First-principles data

rutile GeO2 (space group P42/mnm), Rh on Ge's site, in its lowest form at each charge / HSE06 hybrid DFT (remark: the supercell may bias an open shell's anisotropy; not checked against measurements) / (0/-1) charge transition level above the VBM at -1.5% hydrostatic volume change: 1.983 eV / (0/-1) charge transition level above the VBM at +1.5% hydrostatic volume change: 1.888 eV / ε(0/-1) − E_VBM at -2% biaxial (001) strain: 2.058 eV / ε(0/-1) − E_VBM at +2% biaxial (001) strain: 1.848 eV / ε(0/-1) − E_VBM under [100] uniaxial stress at -1% strain: 1.955 eV / ε(0/-1) − E_VBM under [100] uniaxial stress at +1% strain: 1.926 eV
amorphous ternary oxide containing gallium and zinc in a mole ratio of 1 to 2, Zn atom (bonded to 4 O; 2.68 Å from the defect) at an O vacancy holding one H (charge -1; as H on metal; the missing O was bonded to 3 Ga; nearest metals Ga at 1.5 Å, Ga at 1.9 Å, Ga at 2.0 Å, Zn at 2.5 Å and Zn at 3.4 Å) / HSE06 on r2SCAN geometries (remark: such values missed their lab check; a learned potential made the glass; it may ionize in a larger cell; metals trap two of the electrons, and in HSE06 such forms are almost never as stable as charge +1) / nuclear quadrupole coupling constant C_Q of ⁶⁷Zn: 31.5 MHz
bare hexagonal La2O3(0001), O atom (bonded to H and C, and to La of the surface; donating an H bond to O) of intact adsorbed hexafluoroacetylacetone (enol), coverage 0.83 per nm² / PBEsol ΔSCF on r2SCAN+rVV10 geometries (remark: not checked against measurements; a little less sure, as it converged slowly) / O 1s XPS chemical shift vs. O bonded to H and C in gaseous hexafluoroacetylacetone: -3.08 eV
beta-Si3N4, Hf_{Si}-Mg_{Si} associate, in its lowest form at each charge / DD-r2SCAN (remark: not checked against measurements) / lowest principal value of the force dipole tensor at defect charge q = 0 (positive when it dilates the crystal): 17.7 eV / intermediate eigenvalue of the elastic dipole tensor in charge state 0 (positive for lattice expansion): 25.9 eV / maximum eigenvalue of the elastic dipole tensor P_ij for q = 0 (positive = expansive): 45.5 eV
the reaction W(C6H6)2(g) + 3 H2(g) → W(s) + C6H6(g) + 3 C2H4(g) / ωB97M(2) with measured sublimation enthalpies (remark: the same calculation in ωB97M-V missed its lab check) / ΔH_298K for the reaction: -0.90 eV
wurtzite GaN, Li_{Ga}-Sc_{Ga} associate, charge 0, spin 1, about Cs symmetry, nucleus: Ga with 4 N at 1.93 to 1.94 Å, 1.94 Å from the atom with the most spin, mean of 2 alike / DD-PBE0 on HSE06 geometries / nuclear quadrupole coupling constant (NQCC) of gallium-69: 12.4 MHz / site spin magnetisation (Voronoi-cell integration): -0.006 electrons
interstitial O near the interface of monoclinic HfO2(001) on amorphous SiO2, 6.3 Å into the monoclinic HfO2 from interface 1, bonded to 3 Hf + 1 O at charge +2, bonded to 3 Hf at charge -2, Fermi level at the VBM of monoclinic HfO2, against O2 molecules / r2SCAN meta-GGA (remark: one site in one model; the defect moves or rebonds away from this site; its depth differs with its charge; not checked against measurements) / E^f (q = -2): 4.49 eV
HfZrO4 (space group Pc), La on Hf's site next to Ti on Hf's site, polar orthorhombic phase, Hf and Zr in alternate (001) planes, charge 0, spin 1/2, about C1 symmetry, nucleus: Ti with 7 O at 1.86 to 2.40 Å, part of the defect, 2.16 Å from the atom with the most spin / PBEsol on HSE06 geometries (remark: transition-metal guests' couplings missed their lab check; a lower, rearranged state exists; the orbital term is left out, and may be large) / A_dip(⁴⁷Ti) (A∥ = A_iso + 2A_dip): 0.04 MHz
Si-I, Ga_{Si}-Cr_{i} associate, charge +1, spin 2, about Cs symmetry, nucleus: Si with 3 Si at 2.35 to 2.38 Å, 1 Ga at 2.53 Å and 1 Cr at 2.66 Å, 2.66 Å from the atom with the most spin, mean of 2 alike / HSE06 hybrid DFT / site spin magnetisation (Voronoi-cell integration): -0.008 electrons / atomic s spin population ρ_s (PAW sphere): -0.004 electrons / integrated p spin density inside the atomic PAW sphere: -0.013 electrons / d-orbital spin population in the atom's PAW sphere: 0.001 electrons
α-cristobalite SiO2(101) with 4.9 single silanols per nm², band of the antisymmetric Hf-Cl stretch of Cl bonded to Hf (one mode per cell) at the reacting site after the step Ta-O-H* + HfCl4 → Ta-O-HfCl3* + HCl (earlier: TaCl5 binds at O-H and loses Cl as HCl, then H2O replaces the grafted group's Cl with OH, releasing HCl (four times)), 1.6 nm² cell / rev-vdW-DF2 (remark: such values missed their lab check in r2SCAN+rVV10; the product may have lower forms; less sure, as it couples to atoms that were held) / vibrational frequency in the harmonic approximation: 321 cm⁻¹
TaAl3 (space group I4/mmm), D022 structure, in hydrostatic tension / r2SCAN meta-GGA / length of the most stretched Ta–Al bond at 0% mean linear strain: 2.861 Å / length of the most stretched Ta–Al bond at 0.8% mean linear strain: 2.884 Å / length of the most stretched Ta–Al bond at 2% mean linear strain: 2.919 Å / length of the most stretched Ta–Al bond at 4% mean linear strain: 2.977 Å / length of the most stretched Ta–Al bond at 6% mean linear strain: 3.035 Å / length of the most stretched Ta–Al bond at 8% mean linear strain: 3.093 Å
amorphous InGaZnO4 with 6.9 OH/nm², band of the antisymmetric Si-Cl stretch of Cl bonded to Si (3 modes per cell) at the reacting site before the step O-H* + O-Si(SiCl3)Cl2* → (O)2Si(SiCl3)Cl* + HCl (earlier: Si2Cl6 binds at O-H and loses Cl as HCl; SiCl3 = trichlorosilyl), 1.2 nm² cell / DFT (PBEsol) (remark: not checked against measurements; one small patch, and a learned potential made the glass) / surface-normal component of the infrared intensity per cell: 120 km/mol
pyridine adsorbed on amorphous Ta2O5 with 4.7 OH per nm², coverage 0.79 per nm², intact / RPBE-D3//r2SCAN+rVV10 (remark: not checked against measurements; distant slab atoms move, so it may depend on the cell's size; one small patch, and a learned potential made the glass; the surface is metastable, as it has a lower form) / E_ads (negative for stable adsorption): -1.36 eV
cassiterite (SnO2), Nb_{Sn}-Va_{Sn} associate, charge -2, spin 1/2, about C1 symmetry, nucleus: Nb with 6 O at 1.80 to 2.17 Å, part of the defect, 5.02 Å from the atom with the most spin / HSE06 hybrid DFT (remark: not checked against measurements) / C_Q(⁹³Nb): 60.8 MHz / quadrupole asymmetry parameter: 0.74
dissociation of SiBr2Cl2* into SiBr2Cl* and Cl* on the Si-terminated HfSi(210) surface (lattice parameters b < c < a) / harmonic transition-state theory on optB88-vdW//rev-vdW-DF2 (remark: the same calculation in rev-vdW-DF2 missed its lab check on barriers; the saddle is mainly another motion than the bond's breaking) / log10(k_f/s⁻¹) at 200 °C: 9.7 / log10(k_f/s⁻¹) at 300 °C: 10.2 / log10(k_f/s⁻¹) at 400 °C: 10.5 / log10 of the reverse rate constant in s⁻¹ at 300 °C, per site at unit coverages: -11.2 / log10 γ at 300 °C, γ = reaction probability per gas-surface collision: 0.0
one iridium atom adsorbed on the (111) surface of iridium already carrying 3.9 nitrogen atoms per square nanometer, 1.03 nm² cell / rev-vdW-DF2 (remark: this method missed its lab check on clean surfaces) / formation energy against Ir(s): 2.19 eV / ΔE_ads relative to the clean surface (positive = weaker adsorption): 0.36 eV
BaTiO3–BaZrO3 perovskite superlattice with (110) orientation, 2 and 2 cation planes in turn, stress-free, space group Pma2, pseudocubic axes a ≤ b / DFT-LDA (remark: the same calculation in r2SCAN+rVV10 missed its lab check; the cell is polar, so this may be a frozen ferroelectric's response) / a-axis soft-mode frequency: 100 cm⁻¹ / soft TO mode frequency for E ∥ b: 100 cm⁻¹ / wavenumber of the soft transverse optical phonon polarised along c: 132 cm⁻¹ / soft-mode fraction of the ionic dielectric constant along a: 0.14 / fractional soft-mode contribution to ε_ion along b: 0.14 / relative contribution of the soft mode to the lattice dielectric constant along c: 0.35
the aqueous equilibrium [VO(H2O)5]²⁺ + C2H4O7P2⁴⁻ ⇌ [VO(C2H5O7P2)(OH)(H2O)2]²⁻ + 2 H2O, ligand, in any protonation state: 1-hydroxyethane-1,1-diphosphonate / r2SCAN-D4/SMD//B3LYP-D4 with no outer waters (remark: the same calculation in ωB97M-V/SMD missed its lab check; the method's mean absolute error on like measurements is 10.1 log units) / log10 of the complex formation constant at 25 °C: 44.6
reaction Rh(acac)(cod)* → Rh(cyclo[CH2CH2CHCHCH2CHCHCH])(acac)* + H* on Rh(211) precovered with 7.9 NH per nm², 1.78 nm² cell, acac: acetylacetonate, cod: 1,5-cyclooctadiene / r2SCAN+rVV10//rev-vdW-DF2 (remark: the same calculation in rev-vdW-DF2 missed its lab check on clean surfaces' barriers; the surface itself rearranges; the clean surface was searched harder than the layer; the slab's lower magnetic state isn't used; it binds differently on the clean surface) / change in transition-state energy from the clean surface, with both energies relative to the gas: 3.57 eV
gaseous SeCl(OtBu)⁺, doublet, cation of: (tert-butoxo)chloroselenium / ωB97X-D3(BJ) (remark: the ion is at best metastable) / zero-point energy: 3.472 eV
Al substituted at the Hf position in non-crystalline Hf41Si11N48, mean over sites / RPBE on r2SCAN geometries (remark: not checked against measurements; a learned potential made the glass; some hops differ from the host atom's; only 2 sites gave a value; sites were chosen for an easy hop of the host's atom) / energy gained on bringing a Hf vacancy from far away to a neighbouring site: -0.10 eV / vacancy-hop activation energy relative to Hf self-diffusion (migration barrier difference minus binding energy): -1.04 eV
(V_As + F) near the interface of cation-terminated In0.5Ga0.5As(001) with overlying Al2O3, 4.9 Å into the In0.5Ga0.5As from interface 1, the upper cation-terminated (001) face of In0.5Ga0.5As against Al2O3 / HISS (remark: one site in one model; includes a wider rearrangement of the stack; not checked against measurements) / passivation energy ΔE_pass w.r.t. molecular F2 at E_F − E_VBM = E_g/2 in In0.5Ga0.5As (< 0 if exothermic): -4.27 eV / reaction energy of passivation by HF with 1/2 H2 released (negative if exothermic), E_F at mid-gap of In0.5Ga0.5As: -1.23 eV
diamond-cubic Ge (space group Fd-3m), Pd on Ge's site, at the measured lattice, charge -2 / r2SCAN meta-GGA (remark: the ground state's spin is unsure) / average Bader charge of 3 Ge atoms 2.4 Å from the defect center (lower-valued of 2 types at that distance): 0.12 e / Ge QTAIM charge (single atom, 2.4 Å from the defect centre, higher-valued of 2 site types there): 0.20 e / avg. Bader charge (2 Ge sites, 3.8 Å from defect center): -0.01 e / avg. Bader charge (2 Ge sites, 3.9 Å from defect center): 0.00 e / avg. Bader charge (5 Ge sites, 4.0 Å from defect center): -0.01 e / avg. Bader charge (3 Ge sites, 4.1 Å from defect center): -0.02 e
gas-phase ligand exchange MoO2I2 + CH3CH(CH3)OH → MoO2(CH3CH(CH3)O)I + HI / ωB97X-D3(BJ) / ΔS‡(298 K, 1 bar) relative to separated reactants on the singlet surface: -180.2 J/(mol K) / zero-point energy of the singlet transition state relative to the separated reactants: -13.0 kJ/mol
Mo(CH2CHCHCH2)3* → Mo(CH2CHCHCH2)2(CH2CHCCH2)* + H* on Mo(110) precovered with 1.7 CH2CHCHCH2/nm², 1.75 nm² cell / rev-vdW-DF2 (remark: this method missed its lab check on clean surfaces' barriers; the clean surface was searched harder than the layer) / change in transition-state energy from the clean surface, with both energies relative to the gas: 2.57 eV
AlN(0001), with three F for every four top Al atoms, after adsorbing 2.0 HF per nm², removal of one surface atom as AlF3(g), 1.00 nm² cell / r2SCAN+rVV10 (remark: not checked against measurements; a rebuilt layer, which a real surface needn't reach; an upper bound; the polar slab has an unscreened field) / ΔE_removal at the most favorable site found, with any ligands drawn from the surface: 5.37 eV
TaC (space group Fm-3m), freestanding 1.12-nm-thick (100)-oriented thin film, 5 atomic layers / RPBE on rescaled r2SCAN geometries (remark: this method missed its lab check on elements' work functions) / electron work function: 3.47 eV
amorphous In-Zn oxide (In:Zn = 1:5), Zn atom (bonded to 4 O; 2.92 Å from the defect) at interstitial H (charge -1; as H on metal; nearest metals In at 1.8 Å, Zn at 2.7 Å, In at 2.8 Å, Zn at 2.9 Å and Zn at 2.9 Å) / r2SCAN meta-GGA (remark: such values missed their lab check; a learned potential made the glass; usually not the lowest form at this charge; includes a lasting rearrangement of the glass) / nuclear quadrupole coupling constant C_Q of ⁶⁷Zn: 23.6 MHz / η (EFG): 0.29
rock-salt MgO, Al_{Mg}-N_{O} associate, in its lowest form at each charge / r2SCAN meta-GGA (remark: the pair may not be bound; one charge would lose its carrier to a band; not checked against measurements) / transition level ε(2+/+) measured from the VBM: -0.08 eV / pressure coefficient of the (+2/+1) transition level relative to the valence band maximum: -19 meV/GPa / pressure coefficient of the depth of the (+2/+1) charge transition level below the conduction band edge: 81 meV/GPa
Ru (space group P63/mmc), random distribution of W on the Ru sublattice, 6.2 per 100 lattice sites, atoms at rest, averaged over directions / PBEsol + Kubo-Greenwood / residual electrical resistivity: 9.4 μΩ·cm / specific residual resistivity of the defects ρ_0/c: 1.5 μΩ cm per % of sites
excess nitrogen atom in a-Ru70Ta30, in one cell, at the highest saddle of the easiest endless path, with nearby atoms Ru 1.94, Ru 2.00, Ru 2.00, Ta 2.27, Ta 2.46, Ta 2.60 Å away, without zero-point energy / RPBE on rescaled r2SCAN geometries (remark: not checked against measurements; for H in metallic glasses such barriers are mostly above the measured ones; a learned potential made the glass) / per-atom activation energy of the permeation coefficient with N2 gas as the reference state: 1.02 eV / diffusion barrier: 1.64 eV
monoclinic HfO2(-111) hydroxylated to 2.3 bridged and 2.3 terminal OH groups/nm², C atom (bonded to H, 2 C and Ru; one of 5 alike) of intact adsorbed RuCpEt(CO)2, coverage 0.76 per nm² / HSE06 ΔSCF on r2SCAN+rVV10 geometries (remark: its lab check passed, but had no case like this) / C 1s BE (vs. E_vac of the adsorbate-free surface, one-point calibration to experiment): 290.54 eV